Q: What does DFT (PBE) give for AlB2-type B₂Ti (P6/mmm, #191)?
A: The ρλ figure of merit for c-axis transport is 26.78 10⁻¹⁶ Ω m².

Q: What does vdW-DF-C09 give for a neutral Si antisite on the Sn site (SiSn) in Ge₄Si₃Sn (Amm2, #38) (in-plane strain: -2% biaxial, plane: (001), cell size: 32 atoms, μ_i = μ_i(pure element)) (remark: doubtful: it includes the strain energy of another functional's geometry)?
A: The formation energy E_f is -0.42 eV.

Task: estimate the DFT (r2SCAN) result for a neutral Pt antisite on the Ti site (PtTi) in B19 PtTi (Pmma, #51) (32-atom supercell, Ti-rich conditions).
Answer: formation energy E_f 2.28 eV

Task: estimate the DFT-LDA result for Be₂Br₃Cl (Cm, #8).
Answer: directional harmonic mean hole mass ⟨1/m_h*⟩⁻¹ 3.290 m_0

Q: What does WC give for the (10-10) surface of AgAl (P-3m1) (7.7 Å film) (remark: doubtful: it includes the strain energy of another functional's geometry)?
A: The surface energy per unit area is 0.89 J/m².

Task: estimate the DFT-LDA result for the (110) cubic InN surface (14.1 Å thick film).
Answer: E_vac − E_VBM 5.52 eV

Q: What does DFT (PBEsol) give for CdHgS₃SeZn₂ (Pm, #6)?
A: The crystallographic density D_x is 5.645 g/cm3, the ⟨d_NN⟩ is 2.401 angstrom, the unit-cell edge length a is 6.893 angstrom, the b is 3.985 angstrom, the length of lattice vector c is 7.014 angstrom and the angle between the a and c axes of the conventional cell is 109.1 degrees.

Q: What does DFT (PBEsol) give for In3Al2GaZn3O12 (Cm)?
A: The mixing energy relative to InGaZnO₄ and InAlZnO₄ in the R3m structure is -1.451 meV per atom.

Task: estimate the DFT (PBE) result for CuInSTe (I2₁2₁2₁, #24).
Answer: G_H 20.90 GPa and Hill-averaged Young's modulus 55.28 GPa

Q: What does MACE-MPA-0 (machine-learned potential) give for the (112̄0) CN₂Nb₃ surface (P6̄m2, #187) (6.0 Å thick film)?
A: The surface energy per unit area is 2.16 J/m².

Q: What does DFT (PBEsol) give for a neutral interstitial H atom (Hᵢ) in C₃GeSi₃Sn (P3m1, #156) (simulation box of 32 atoms)?
A: The D(E) averaged from about 0.4 eV below to about 0.4 eV above E_F is 0.095 states/eV per atom.

Q: What does DFT (PBEsol) give for the (110) Heusler AlNbRu₂ surface (8.7 Å thick film)?
A: The ⟨d_NN⟩ is 2.578 angstrom, the slab thickness between the outermost nuclei is 6.702 angstrom and the shortest interatomic contact is 2.519 angstrom.

Task: estimate the DFT (PBEsol) result for substitutional Sb on the Sn site (SbSn) in MgAgAs-type AuScSn (1 out of 8).
Answer: unit-cell edge length a 6.422 angstrom, mean dopant-site bond length (CN = 4) 2.809 angstrom and volumetric strain based on volume per atom 0.235 %

Task: estimate the DFT (PBE) result for the (11-20) surface of RhCo2 (P-3m1) (3.9 Å film).
Answer: magnetic moment per atom 1.53 μB per atom

Q: What does PET-MAD-S 1.6 (machine-learned potential) give for Pd₂S₃Te (Pc, #7) (remark: doubtful: it relaxed to a cell whose proportions differ from the given one's by over 8%)?
A: The heat of formation is -0.33 eV atom⁻¹.

Q: What does rVV10 give for a 2D sheet of tungsten molybdenum telluride (WMoTe₄) (Cm, #8) (4 monolayers)?
A: The cleavage energy E_cl is 0.46 J/m².